crystal	case	method	remark	result
β-Si3N4(0001) (NH2: 6.0/nm², NH: 6.0/nm²)	reaction N-H* + Si2H6 → N-SiH2(SiH3)* + H2 (first ligand exchange), lateral cell size 1.50 nm²	r2SCAN+rVV10	-	ZPE correction to the activation energy relative to the adsorbed state -0.14 eV; vibrational zero-point contribution to the saddle-point energy relative to the reactants at infinite separation -0.10 eV; ΔZPE_ads (pre-reaction state) 0.04 eV; ZPE correction to the reaction energy from separated reactants to separated products -0.18 eV
hydroxylated monoclinic HfO2(-111) surface with terminal and bridging OH densities of 2.3 and 2.3 nm⁻², respectively	reaction O-H* + Cu(hfac)(vtms) → O-Cu(vtms)* + Hhfac (first ligand exchange; vtms = vinyltrimethylsilane), lateral cell area of 1.31 nm²	r2SCAN+rVV10	other bonds change too	ZPE correction to the activation barrier, relative to the adsorbed state -0.06 eV
(2×1)-reconstructed Si(100) carrying one F on every dimer atom	etch step (*Si)2(*SiF)GeF → the surface without it + GeF2(g) (GeF2 leaving, with its neighbour's F; Ge in place of the reacting Si atom), A = 1.18 nm² per surface cell	r2SCAN+rVV10	the saddle covers only part of the step	zero-point correction to the activation barrier -0.05 eV
H-terminated Si0.5Ge0.5(100)-(2×1) with one H per dimer atom	etch step (*Ge)(*Si)Ge(OH)2 + H2O(g) + H2O(g) → (*Si)Ge(OH)3 + *GeH + H2O(g) (H2O breaking the Ge-Ge back bond, with a second H2O as the proton's relay; once the site has reacted with 1 H2O), at the Ge coordinated before reaction to two O (1.79, 1.80 Å), one Si (2.40 Å) and one Ge (2.44 Å), the 2.44 Å bond breaking, 1.22 nm² cell	r2SCAN+rVV10	one random arrangement of the alloy	zero-point energy correction to the barrier relative to the adsorbed reactant -0.15 eV; transition-state ZPVE relative to that of the separated reactants 0.06 eV; zero-point vibrational energy (ZPVE) correction to the coadsorption energy of the two unreacted molecules 0.21 eV; ZPE correction to the reaction energy (separated reactants → separated products) 0.00 eV